When Sc4Zr2TiO12 (R-3) is calculated with LDA (remark: doubtful: it includes the strain energy of another functional's geometry), the mixing energy relative to Sc4Ti3O12 and Sc4Zr3O12 in the R-3 structure is 21.18 meV per atom. We ran LDA on O12 Sc4 Ti2 Zr1 (R-3) (remark: doubtful: it includes the strain energy of another functional's geometry) and found that its mixing energy relative to Sc4Ti3O12 and Sc4Zr3O12 in the R-3 structure is -2.138 meV per atom.